First-principles data

- HfPd8Al2 in Immm, neutral Al vacancy, 33-atom cell: r2SCAN+SOC density of states within about 0.4 eV of the Fermi level 0.354 states/eV per atom
- La6NiSn2 in P31m, trigonal: hybrid DFT (HSE06) (remark: doubtful: the cell's symmetry or starting geometry may have kept it from a lower structure) density of states within about 0.4 eV of the Fermi level 0.919 states/eV per atom
- VCo3 in Pm-3m, Rh substituting for Co, 1 in 24: hybrid DFT (HSE06) density of states within about 0.4 eV of the Fermi level 0.354 states/eV per atom
- Nb2TaV2Al in C2/m: WC density of states within about 0.4 eV of the Fermi level 1.036 states/eV per atom
- Nb2PdS6 in C2/m: TM density of states within about 0.4 eV of the Fermi level 0.160 states/eV per atom
- Sc10Ga3Bi3 in P-62m: hybrid DFT (HSE06) density of states within about 0.4 eV of the Fermi level 0.492 states/eV per atom
- NiTi2 in Fd-3m, cubic: DFT (LDA) density of states within about 0.4 eV of the Fermi level 1.511 states/eV per atom
- Ta4V9 in R-3m, rhombohedral, Mn incorporated on the vanadium sublattice (Mn_V) (6-fold site), 1 of 36 replaced: DFT (PBEsol) density of states within about 0.4 eV of the Fermi level 1.112 states/eV per atom
- MoSe3TeTi in P3m1, trigonal, As incorporated on the Se sublattice (As_Se) (site 2 of 3), 1 of 12 replaced: vdW-DF3-opt2 density of states within about 0.4 eV of the Fermi level 0.525 states/eV per atom
- Al4La2Pt3Sn in P-4m2, tetragonal, Ge incorporated on the Sn sublattice (Ge_Sn), 1 of 4 replaced: hybrid DFT (HSE06) density of states within about 0.4 eV of the Fermi level 0.477 states/eV per atom
- MoN in P63/mmc, Cl substituting for N, 25% Cl: DFT (PBEsol) density of states within about 0.4 eV of the Fermi level 0.514 states/eV per atom
- cubic perovskite BaNbO3 in Pm-3m, cubic, Ge incorporated on the Nb sublattice (Ge_Nb), dopant: Ge, 25%: DFT (PBEsol) density of states within about 0.4 eV of the Fermi level 0.291 states/eV per atom
- Mo15Ta in Pm-3m, cubic: DFT (r2SCAN) density of states within about 0.4 eV of the Fermi level 0.553 states/eV per atom
- Cu3Sn in P6_3/mmc, hexagonal, Hf incorporated on the Sn sublattice (Hf_Sn), 1 of 6 replaced: AM05 density of states within about 0.4 eV of the Fermi level 0.307 states/eV per atom
- half-Heusler NiSbTi: DFT (LDA) density of states within about 0.4 eV of the Fermi level 1.328 states/eV per atom
- Ga2N3Ti5 in R-3m, rhombohedral, Hf incorporated on the Ti sublattice (Hf_Ti) (site 1 of 3), dopant: Hf, 20%: v2-sregTM density of states within about 0.4 eV of the Fermi level 0.448 states/eV per atom